DFT results

Calculations on NaHf(CN2)N (Cmme) with r2SCAN yield a formation energy per atom of -0.78 eV/atom. With r2SCAN, we obtain for N7Sc6Zr (C2/m) a formation energy per atom of -2.18 eV/atom. With r2SCAN, we obtain for CaIn2GeN4 (I-42m) a formation energy per atom of -0.41 eV/atom. Calculations on CuNiSi2Th (I-4m2) with PBEsol yield a formation energy per atom of -0.78 eV/atom. Calculations on As5Ge2Si5 (P2/m) with r²SCAN0 yield a formation energy per atom of -0.09 eV/atom. Calculations on MoNb4PSi2 (I4/mcm) with r2SCAN yield a formation energy per atom of -0.70 eV/atom. Calculations on Bi2GaO5 (Cmc21) with r²SCAN+rVV10 yield a formation energy per atom of -1.43 eV/atom. Calculations on Mg3CrV2F12 (P-1) with r2SCAN yield a formation energy per atom of -3.37 eV/atom. With r2SCAN, we obtain for OTcTi3 (P4/mmm) a formation energy per atom of -1.42 eV/atom. Calculations on La6Ni6P16S (I-43m) with r2SCAN yield a formation energy per atom of -1.09 eV/atom. With PBEsol, we obtain for BLi (Pmma) a formation energy per atom of 0.08 eV/atom. With HSE06, we obtain for Ba3Cu2Se8Sn2 (Fdd2) a formation energy per atom of -1.19 eV/atom. With r²SCAN+rVV10, we obtain for BiTh2Te3 (P-4m2) a formation energy per atom of -1.15 eV/atom. Calculations on AgHgCd (I4mm) with r²SCAN+rVV10 yield a formation energy per atom of -0.01 eV/atom. With r2SCAN, we obtain for CGa2Mo2 (P63/mmc) a formation energy per atom of -0.15 eV/atom. Calculations on HfMgN2 (P3m1) with r2SCAN yield a formation energy per atom of -1.57 eV/atom. With r2SCAN, we obtain for ZnAs2 (C2221) a formation energy per atom of -0.18 eV/atom. Measurements on ZnAs2 (P21/c) find a formation enthalpy of -41.8 kJ/mol (single crystal, 298.15 K). Calculations on C3ScZr2 (C2/m) with r2SCAN yield a formation energy per atom of -0.68 eV/atom. Calculations on InSb2Se (C2/m) with optB86b-vdW yield a formation energy per atom of -0.18 eV/atom. Calculations on GeHgSr2 (Fm-3m) with r2SCAN yield a formation energy per atom of -0.65 eV/atom. Calculations on Hg2O4W (C2/c) with r²SCANh yield a formation energy per atom of -1.48 eV/atom. Experimentally, Hg2O4W (phase not stated) has a formation enthalpy of -958 kJ/mol (298 K). With r²SCAN+rVV10, we obtain for B2F7NO2 (C2) a formation energy per atom of -2.25 eV/atom. With r2SCAN, we obtain for Zn2GaPS2 (Cmc21) a formation energy per atom of -0.78 eV/atom. With r2SCAN, we obtain for B6Sc2Zn (Pbam) a formation energy per atom of -0.58 eV/atom.